Compound  Space group  Case  Method  Remark  Result
MoDyB4  Pbam  electrons  r2SCAN with spin–orbit coupling  The undoped crystal's own electrons and holes change the coefficient by 10 μV/K or more up to 10¹⁸ per cm³ at 300 K, up to 10²⁰ at 600 K and up to 10²⁰ at 900 K, and the second set's often at heavier doping and lower temperature too. Those values hang on the gap, and on giving electrons and holes the same relaxation time. r2SCAN usually makes a gap too narrow. In the DFT code and without spin-orbit coupling, HSE06 gives these bands a gap of 0.49 eV  Seebeck coefficient (1e+18 cm⁻³ doping, 600 K) -9 μV K⁻¹; Seebeck coefficient (1e+19 cm⁻³ doping, 600 K) -161 μV K⁻¹; Seebeck coefficient (1e+20 cm⁻³ doping, 600 K) -290 μV K⁻¹; Seebeck coefficient (1e+21 cm⁻³ doping, 600 K) -128 μV K⁻¹
BaPbF6  R-3  holes  r2SCAN with spin–orbit coupling  The holes are so heavy that they may hop rather than move in bands, which the calculation assumes  maximum PF/τ at 300 K 18 ×10¹⁰ W/(m K² s); maximum PF/τ at 600 K 19 ×10¹⁰ W/(m K² s); maximum PF/τ at 900 K 19 ×10¹⁰ W/(m K² s)